DFT results

| Crystal | Case | Theory | Mean bond length from Zr to the ligand's alcohol O [Å] | Mean bond length from Zr to hydroxide [Å] | Mean bond length from Zr to water [Å] | Number of hydrogen bonds donated to the outer waters | Number of hydrogen bonds accepted from the outer waters |
|---|---|---|---|---|---|---|---|
| aqueous-phase [Zr(C<sub>2</sub>H<sub>5</sub>O<sub>2</sub>)(OH)(H<sub>2</sub>O)<sub>5</sub>]2+ | capped octahedral, singlet, ligand bound by 1 alcohol O, protonated at alcohol O; ligand, in any protonation state: ethylene glycol | B3LYP-D4/C-PCM with 12 explicit outer waters | 1.987 | 2.043 | 2.273 | 9 | 4 |